Calculations on a single NbOI₂-type layer of NbOFCl placed with F at the top and Cl at the bottom (relaxed from a polar start) with DFT (LDA) (remark: not checked against measurements; it has no polar well) yield a lattice constant along the M–O chain axis of 3.798 Å, a lattice constant along the halogen-bridged axis of 6.266 Å, a separation of the two outermost atomic planes of 3.45 Å, a metal–metal dimerization (long minus short M–M distance across the halogen bridges) of 0.660 Å and a ΔV (vacuum above minus vacuum below) of -1.104 V. Calculations on the gas-phase reaction MoO2Br2 + Si(NH2)(OSiH3)3 → MoO(OSi(OSiH3)3)(NH2)Br2 (second reactant: a molecular model of an amino group on oxide; surface modeled: silicon oxynitride) with transition-state theory with Eckart tunneling on PW6B95-D3(BJ)//ωB97X-D3(BJ) (remark: not checked against measurements; another of the model's groups binds in the highest saddle, which may lie too low) yield a log10 rate constant (cm3 molecule-1 s-1, 100 °C, high-P limit) of -18.7, a log10 rate constant (cm3 molecule-1 s-1, 200 °C, high-P limit) of -18.7, a log10 rate constant (cm3 molecule-1 s-1, 300 °C, high-P limit) of -18.6 and a log10 rate constant (cm3 molecule-1 s-1, 400 °C, high-P limit) of -18.6. With DD-r²SCAN, we obtain for the B–vacancy complex (BSi–VSi) in zinc-blende Si₀.₅Ge₀.₅ in F4̄3m, No. 216 (an ordered alloy, net spin 1 μB at charge 0 and 2 μB at charge -1) (remark: the spin is unsure; from an extrapolated curve; such barriers missed their lab check, and real ones can be far lower) a classical electron trapping barrier from configuration-coordinate potential energy curves, defect charge 0 before capture of 0.81 eV. Calculations on an O atom (bonded to 2 Ga; to 2 Ga and 1 Zn without the defect; 2.06 Å from the defect) at interstitial H (charge -1; as a hydroxyl; nearest metals Zn at 2.3 Å, Zn at 2.4 Å, In at 3.0 Å, Ga at 3.0 Å and In at 3.0 Å) in amorphous InGaZnO4 (cooled at 270 K/ps) with LAK on r²SCAN geometries (remark: such values missed their lab check; a learned potential made the glass; metals trap two of the electrons, and in HSE06 such forms are almost never as stable as charge +1) yield a C_Q(¹⁷O) of -5.15 MHz. With DFT-r2SCAN, we obtain for a Ga atom (neighbours O at 1.86, 1.90 and 1.91 Å; H at 1.56 Å; nearest metal Ga at 2.93 Å; 1.56 Å from the defect) at an O vacancy holding one H (charge -1; as H on metal; the missing O was bonded to 1 Ga and 3 Zn; nearest metals Ga at 1.8 Å, Zn at 2.6 Å, Zn at 2.6 Å, Zn at 2.7 Å and Ga at 2.8 Å) in amorphous Ga-Zn oxide (Ga:Zn = 1:1) (remark: not checked against measurements; a learned potential made the glass; metals trap two of the electrons; includes a lasting rearrangement of the glass; without the cell's charged background, about 0.2 eV higher per unit of positive charge; with the core hole its sign may differ) an initial-state Ga 1s core-level shift (CLS) from the mean Ga binding energy in the defect-free film of 0.62 eV and a Ga 1s binding energy shift without final-state effects, relative to the same atom in the absence of the defect of 0.40 eV. With RPBE on rescaled PBEsol geometries, we obtain for the surface step with line direction [001] on the (110) plane of cubic rhodium metal in Fm3̄m, No. 225 (unreconstructed, one layer high) (remark: the same calculation in r2SCAN+rVV10 missed its lab check; not converged with the slab's thickness or the k-mesh) an isolated-step energy per unit length (extrapolated from terrace widths of 4.0 to 14.7 Å) of 60.5 meV/Å. Calculations on the pre-reactive complex for gas-phase ligand exchange between SiBr₄ and AlI₃ to form SiBr₃I and AlBrI₂ (singlet) with ωB97X-D3(BJ) yield a silicon–bromine distance for the bond that the reaction cleaves of 2.24 Å, a MBO of the Si–Br bond that breaks in the reaction of 1.03, an aluminum–iodine distance for the bond that the reaction cleaves of 2.45 Å, a MBO of the Al–I bond that breaks in the reaction of 1.20, a r(Si–I) for the bond made in the reaction of 4.16 Å and a Si–I Mayer BO (bond made in the reaction) of 0.02. Calculations on reacted Zr(NEtMe)4 (turned into C12H33N4Zr (with H from the slab, on O)) on amorphous Al₂O₃ bearing 7.2 OH groups per square nanometer (coverage 0.45 per nm²) with r²SCAN on r²SCAN+rVV10 geometries (remark: one small patch, and a learned potential made the glass; the surface is metastable, as it has a lower form; other products may be lower) yield a change in vacuum level on adsorption (after minus before) of -0.51 eV. With DD-PBE0 on HSE06 geometries, we obtain for the Ba–Ta complex (BaHf–TaHf) in m-hafnia (charge -2, spin 1/2, about C1 symmetry, nucleus: O with 1 Ta at 2.06 Å and 2 Hf at 2.08 to 2.14 Å, 2.06 Å from the atom with the most spin) an isotropic ¹⁷O HFCC of 3.50 MHz, a ¹⁷O dipolar hyperfine coupling T (A∥ = a_iso + 2T) of -3.47 MHz, a quadrupolar coupling constant χ of oxygen-17 of 2.02 MHz and a net unpaired spin inside the atomic Voronoi polyhedron of 0.037 electrons. With r²SCAN with HSE06 band edges, we obtain for Ir on Zn's site in MgZnO2 in Pmc21 (an ordered alloy, in the growth that favours it most, with chemical potentials relative to the elements of 0 eV for Ir and -1.86 eV for Zn) (remark: the host itself is unstable; the chemical potentials are unsure; not checked against measurements) a formation energy in the +2 charge state with the Fermi level at the valence band maximum of -0.71 eV, a formation energy in the +1 charge state with the Fermi level at the valence band maximum of 1.04 eV, a formation energy in the 0 charge state with the Fermi level at the valence band maximum of 3.84 eV, a formation energy in the -1 charge state with the Fermi level at the valence band maximum of 7.46 eV and a formation energy ΔEf with the Fermi level at the center of the bandgap of 2.97 eV. Calculations on the third transition state in the aqueous cleavage of the Si-Ge bond of Si(OH)F2-GeH3 (a cluster model of SiGe) by OH⁻ (3 further explicit waters, etchant at 1 mol/L, associative path; at this point: H transfer) with B3LYP-D4/C-PCM yield a distance between the central Si and the leaving Ge of 4.136 Å and an absolute value of the imaginary frequency of 1142 cm⁻¹. Calculations on GaN (wurtzite), Be content 4.17% and Zr content 4.17% of cation sites (stress-free, one quasi-random Ga44Be2Zr2N48 cell) with DFT (LDA) (remark: not checked against measurements) yield a kt^2 of 2.1 %. Calculations on an ordered monolayer of the sulfonic acid C8H18O3S (R-SO3H → RSO3* + H*, R = octyl, H* on a surface anion) on bare hexagonal La2O3(0001) (2.99 molecules per nm², 2 per cell) with rev-vdW-DF2 (remark: this kind of calculation missed its lab check; such changes were mostly too negative; includes a rearrangement of the surface) yield a surface-dipole contribution to the work function change on coating (vacuum-level step, no band bending) of -0.38 eV. With harmonic transition-state theory on r²SCAN+rVV10//rev-vdW-DF2, we obtain for the reaction IrCp(CO)2* → Ir(CO)2* + (Cp)* on Ir(111) precovered with 1.2 (Cp) per nm² (1.61 nm² cell) (remark: the same calculation in rev-vdW-DF2 missed its lab check on clean surfaces' barriers; an adsorbate's ring lies on the surface, and has nearly left its metal; may be too fast, as any rise to the separated fragments isn't counted) a log10(kf/s⁻¹) at 200 °C of 8.4, a log10(kf/s⁻¹) at 300 °C of 9.3 and a log10(kf/s⁻¹) at 400 °C of 10.0. With optB88-vdW//rev-vdW-DF2, we obtain for the reaction SiI3CH2CHCH2* → CH2CHCH2* + SiI3* on Ni/Si-terminated NiSi(010) (axes b < a < c) (remark: the same calculation in rev-vdW-DF2 missed its lab check; only an estimate, as no saddle converged) an ETS − EIS, with the adsorbed reactant as initial state of 0.66 eV and a transition-state energy referenced to the vapor-phase reactant of -1.67 eV. With PBEsol on r²SCAN geometries, we obtain for C on O's site (1.0 Å outside the electrode's outer plane; nearest its centre are C at 0.0 Å, O at 1.4 Å and N at 1.4 Å) in a stack of m-HfO₂(010) with TiN(001) top and bottom electrodes and 7.5 additional O atoms per nm² (remark: atoms' shifts narrowly missed their lab check; one small model of the interface; includes a wider rearrangement of the stack; atoms move off their sites) a defect-induced O 1s core-level binding-energy shift without final-state effects, for an individual atom 3.2 Å from the defect centre of 0.20 eV, a defect-induced O 1s core-level binding-energy shift without final-state effects, for an individual atom 3.3 Å from the defect centre of 0.10 eV, a defect-induced Ti 2p core-level binding-energy shift without final-state effects, for an individual atom 3.4 Å from the defect centre of 0.06 eV and a defect-induced N 1s core-level binding-energy shift without final-state effects, for an individual atom 3.4 Å from the defect centre of 0.26 eV. With r²SCAN+rVV10, we obtain for the reaction AsH3(g) + Cl* → AsH2* + HCl(g) (exchange with a surface group; the molecule's H atom bonds to the surface group's Cl atom, and the rest of the molecule stays on the surface) at a surface In atom on otherwise clean InSb(110) surface (a neighbouring Sb bears H, 1.80 nm² cell) a d(H–Cl) at the TS (bond formed) of 1.52 Å, a TS bond length of the As–H bond that is cleaved of 1.94 Å, a TS bond length of the In–Cl bond that is cleaved of 2.92 Å and a lower bound on ν‡ (imaginary mode, absolute value) of 580 cm⁻¹. Calculations on the second intermediate in the aqueous cleavage of the Ti-N bond of Ti(OH)3-NHTi(OH)3 (a cluster model of the oxidised surface of a nitride of Ti) by HF2⁻ with NH4⁺ (3 further explicit waters, etchant at 1 mol/L, its parts already together, a path on which the metal first binds the new group; at this point: with the bond whole and a new group other than water on the metal) with ωB97M-V/SMD//B3LYP-D4 yield a bond order (Wiberg) of the Ti–N linkage to the departing fragment of 0.48. Calculations on the dissociation of [Pb(C₂H₇NO)(H₂O)₃]²⁺ into [Pb(C₂H₇NO)(OH)(H₂O)]⁺, H₂O and H⁺ in water (ligand, in any protonation state: ethanolamine) with r²SCAN-D4/SMD//B3LYP-D4 with 12 explicit outer waters (remark: the same calculation in ωB97M-V/SMD missed its lab check; the method's mean absolute error on like measurements is 2.6 log units; a structure keeps a stray imaginary mode) yield an acid ionization constant (pK_a) at 25 °C of 4.1. With r²SCAN ΔSCF on r²SCAN+rVV10 geometries, we obtain for a W atom (bonded to O and 4 Cl, and to O of the surface) of intact adsorbed WOCl4 on (2×2)-O_hcp/Ru(0001) at θ_O = 0.25 (coverage 0.99 per nm²) (remark: its lab check passed, but had no case like this; its calibration, in a metal, may not carry over; at best metastable, as a reacted form is lower; less sure for a transition metal in a compound) a W 4f7/2 core-level binding energy (CLBE, Fermi-level reference, aligned to one measured peak) of 33.33 eV. Calculations on La substituting for Zr (LaZr) in ordered Hf₀.₅Zr₀.₅O₂ in Pc, No. 7 (net spin 2 μB at charge +1 and 1 μB at charge 0) with DD-r²SCAN + one-dimensional multiphonon theory with HSE06 coupling (remark: the same atoms are lower as another defect; the host also self-traps holes; from an extrapolated curve; near or past the s-wave limit, so it only shows fast capture; such values missed their lab check badly, and real capture can be far faster) yield a hole capture cross-section σp at 300 K via direct multiphonon emission, defect charge q = 0 before capture of 2.3e-14 cm². Calculations on SiF₃N(CH₃)₂ on Si-terminated ZrSi₂(021) (cell axes c < a < b) with rev-vdW-DF2 yield a ΔE_ZPE,ads of 0.02 eV, a net atoms-in-molecules (AIM) charge of the adsorbate of -0.03 e, a ΔΦ (after minus before adsorption) at one adsorbate per 0.92 nm² of -0.41 eV and a largest harmonic frequency of the adsorbed species of 3022 cm⁻¹. Calculations on antisite Si on the C sublattice next to vanadium substituting for Si in 4H-silicon carbide (in its lowest form at each charge) with DFT-HSE06 (remark: not checked against measurements) yield a relaxation volume ΔV_rel of the 0 charge state of 16.5 Å^3, a slope of the defect formation energy versus biaxial strain in the (001) plane (tensile positive) for charge state 0 of -554 meV/%, a lowest slope of formation energy vs. tensile strain among defect orientations, uniaxial stress along [100], charge 0 of -220 meV/% and a highest slope of formation energy vs. tensile strain among defect orientations, uniaxial stress along [100], charge 0 of -218 meV/%. Calculations on an N atom (bonded to 2 Si at 1.67 to 1.74 Å and 1 Ga at 1.97 Å; 2.7 Å from the defect's centre; 1.2 Å into the amorphous Si3N4 from the interface at the Ga face (0001) of GaN) at an N vacancy (charge +1; 3.4 Å into the amorphous Si3N4 from the interface at the Ga face (0001) of GaN) in a stack of Si3N4 on the polar faces of GaN with r²SCAN ΔSCF on HSE06 geometries (remark: atoms' shifts narrowly missed their lab check; one small model of the interface) yield a N 1s core-level shift (CLS) referenced to the same atom in the defect-free cell of 0.91 eV.